Task: estimate the r2SCAN meta-GGA result for ordered Ge0.125Si0.875 (No. 115).
Answer: C33 164.1 GPa, C44 81.13 GPa, Hill-averaged Poisson ratio 0.210, empirically estimated Vickers hardness 10.28 GPa, isotropic aggregate VP 8.227 km s⁻¹ and speed of sound (shear waves, polycrystal) 4.986 km s⁻¹

Task: estimate the MACE-MPA-0 (machine-learned potential) result for Mn2STe (P3m1) (remark: without LO-TO splitting).
Answer: highest Γ-point phonon frequency 185 1/cm

Task: estimate the r2SCAN meta-GGA result for VO2F (P4/mmm).
Answer: mean atomic volume 12 Å³ per atom

Q: What does GGA-PBE give for a two-dimensional structure of HfVS4 (-0.8% in-plane uniaxial strain perpendicular to the shortest lattice vector)?
A: The WF is 5.9 eV.